Calculated properties

Compound, Space group, Theory, Result
CaBi3O4Br3, I4mm, hybrid DFT (HSE06), computed least direct gap 1.89 eV; computed band gap with spin-orbit coupling 1.51 eV; computed least direct gap with spin-orbit coupling 1.60 eV
K3Na3NiF8, R-3m, hybrid DFT (HSE06), computed least direct gap 6.30 eV
Ca3Cu2O4Br2, I4/mmm, r2SCAN+U+rVV10, computed least direct gap 2.00 eV
germanium antimonide, C2/m, hybrid DFT (HSE06), computed least direct gap 0.60 eV; computed band gap with spin-orbit coupling 0.41 eV; computed least direct gap with spin-orbit coupling 0.58 eV
Mg2In2Se5, P-3m1, hybrid DFT (HSE06), computed least direct gap 1.45 eV; computed band gap with spin-orbit coupling 1.31 eV; computed least direct gap with spin-orbit coupling 1.31 eV
CaCN2, R-3m, GW (G₀W₀@r2SCAN), computed least direct gap 6.61 eV; quasiparticle weight at valence top 0.80; quasiparticle weight at conduction bottom 0.86
FeBr2Cl, Imm2, hybrid DFT (HSE06), computed least direct gap 2.51 eV
Li2Sn(OH)6·2H2O, P21/c, hybrid DFT (HSE06), computed least direct gap 6.11 eV; computed band gap with spin-orbit coupling 6.09 eV; computed least direct gap with spin-orbit coupling 6.11 eV
YBiBr6, C2, hybrid DFT (HSE06), computed least direct gap 4.43 eV; computed band gap with spin-orbit coupling 3.20 eV; computed least direct gap with spin-orbit coupling 3.28 eV
Pb2HgI4, R-3m, r2SCAN+rVV10, computed least direct gap 2.20 eV; computed band gap with spin-orbit coupling 1.44 eV
RbMnW2O8, C2/m, r2SCAN+U, computed least direct gap 1.93 eV; computed band gap with spin-orbit coupling 1.93 eV
Fe8RuS8, Fm-3m, hybrid DFT (HSE06), computed least direct gap 0.98 eV